AlNaK2As2 in Ibam / DFT (PBE) / bulk elastic modulus: 22 GPa
AuPTe in P2_12_12_1 / hybrid DFT (HSE06) / theoretical band-gap energy: 0.96 eV
NiPbF6 in R-3 / r2SCAN+U / ρ: 5.88 g cm⁻³ / energy above the convex hull of competing phases: -26 meV atom⁻¹
ScLiSiO4 in C2/m / DFT (r2SCAN) / bulk elastic modulus: 72 GPa; vs experiment: ScLiSiO4 (olivine, Pnma): bulk modulus = 118 GPa (single crystal, 300 K, isothermal, K' fixed at 4, high-pressure X-ray diffraction)
Cs4Pt3Cr3S8 in Cmm2 / DFT (PBE) / magnetization M: 0.00 μB/atom
PbLi2GeS4 in I-42m / r2SCANh / E_form: -0.97 eV/atom
NbO-type MoN / DFT (r2SCAN) / ρ: 7.98 g cm⁻³ / cohesive energy per atom: 5.65 eV/atom / Fermi-level density of states: 0.38 per eV per atom; vs experiment: MoN (hexagonal): density = 9.18 g/cm³ (theoretical (full) density)
CoNaK2F6 in Fm-3m / r2SCAN+rVV10 / ρ: 3.49 g cm⁻³ / cohesive energy per atom: 4.16 eV/atom
CoMnO4H in Pm / r2SCAN+rVV10 / bulk elastic modulus: 214 GPa
La2C in R-3m / r2SCAN+rVV10 / magnetization M: 0.00 μB/atom
NaCl-type BaSe / a learned potential, quasi-harmonic to first order, on a structure that the potential relaxed and DFT didn't / axial thermal expansivity (1/c)(dc/dT) at room temperature from an ML potential: 12.1 ×10⁻⁶ K⁻¹
Os4CaSrAs4 in Cmmm / DFT (r2SCAN) / E_form: -0.38 eV/atom
half-Heusler InLiGe in F-43m / DFT (r2SCAN) / E_form: -0.33 eV/atom
HgCl in I4/mmm, start: r²SCAN / G₀W₀@r2SCAN / lowest direct QP gap from one-shot GW starting from r2SCAN: 4.52 eV / difference between the direct and fundamental band gaps (G0W0 from r2SCAN): 0.54 eV
GdYPb in P63/mmc / DFT (r2SCAN) / magnetization M: 2.99 μB/atom
InPtU in P-62m / DFT (r2SCAN) / ρ: 13.62 g cm⁻³ / energy above the convex hull of competing phases: -41 meV atom⁻¹ / cohesive energy per atom: 5.26 eV/atom / Fermi-level density of states: 1.01 per eV per atom